Simulation summary

We ran LDA on Sc<sub>2</sub>Te [P-3m1, #164] and found that its average DOS within approximately ±0.2 eV of the Fermi level is 1.633 states/eV per atom and its ⟨v<sub>F</sub>⟩ is 1.613 10⁵ m/s.
We ran r2SCAN+SOC on YZrBi [I4/mmm] (on the lattice of ScZrBi) and found that its average DOS within approximately ±0.2 eV of the Fermi level is 0.854 states/eV per atom.
We ran PBEsol on B2 nickel monoaluminide [Pm-3m, #221] (uniaxial strain ε = -1% along [110]) and found that its average DOS within approximately ±0.2 eV of the Fermi level is 0.414 states/eV per atom, its ⟨v<sub>F</sub>⟩ is 6.982 10⁵ m/s, its energy difference ΔE with respect to the unstrained lattice is 0.954 meV/atom and its uniaxial stress (tension positive) is -2.529 GPa.
We ran AM05 on MgY<sub>2</sub>Cu [P4mm, #99] and found that its average DOS within approximately ±0.2 eV of the Fermi level is 1.314 states/eV per atom and its ⟨v<sub>F</sub>⟩ is 2.903 10⁵ m/s.
We ran rVV10 on PtTa<sub>2</sub>S<sub>3</sub>Se<sub>3</sub> [P3m1, #156] and found that its average DOS within approximately ±0.2 eV of the Fermi level is 0.473 states/eV per atom, its isotropic shear modulus μ (Hill approximation) is 25.07 GPa, its Hill-averaged Young's modulus is 63.28 GPa, its c<sub>11</sub> is 133.2 GPa, its c<sub>12</sub> is 36.89 GPa and its c<sub>13</sub> is 19.17 GPa.
When LaPtAs [I4<sub>1</sub>md, #109] ((110) in-plane biaxial strain of +1.5%) is calculated with r2SCAN, the average DOS within approximately ±0.2 eV of the Fermi level is 0.417 states/eV per atom, the energy difference ΔE with respect to the unstrained lattice is 5.564 meV/atom and the average in-plane stress (σ<sub>xx</sub> + σ<sub>yy</sub>)/2 (tensile > 0) is 2.541 GPa.
We ran HSE06 on TiPS [Immm, #71] and found that its average DOS within approximately ±0.2 eV of the Fermi level is 0.123 states/eV per atom.
We ran HSE06 on TaRhIr<sub>2</sub> [P4/mmm, #123] (lattice parameters set to TaRhNi<sub>2</sub> values) and found that its average DOS within approximately ±0.2 eV of the Fermi level is 0.223 states/eV per atom and its ⟨v<sub>F</sub>⟩ is 8.979 10⁵ m/s.
When YPd6Zn [P4/mmm] is calculated with r2SCAN-L, the average DOS within approximately ±0.2 eV of the Fermi level is 0.912 states/eV per atom.
We ran HSE06 on Ir<sub>2</sub>PtNi [I-4m2, #119] ((001) in-plane biaxial strain of +1.5%) and found that its average DOS within approximately ±0.2 eV of the Fermi level is 0.882 states/eV per atom, its ⟨v<sub>F</sub>⟩ is 4.367 10⁵ m/s, its energy difference ΔE with respect to the unstrained lattice is 9.582 meV/atom and its average in-plane stress (σ<sub>xx</sub> + σ<sub>yy</sub>)/2 (tensile > 0) is 7.209 GPa.
When Zr<sub>3</sub>CoNi<sub>2</sub>Ga<sub>3</sub> [P-62m, #189] is calculated with HSE06, the average DOS within approximately ±0.2 eV of the Fermi level is 0.380 states/eV per atom.
When Ti2MoGa [Fm-3m] is calculated with MVS, the average DOS within approximately ±0.2 eV of the Fermi level is 0.618 states/eV per atom and the ⟨v<sub>F</sub>⟩ is 3.601 10⁵ m/s.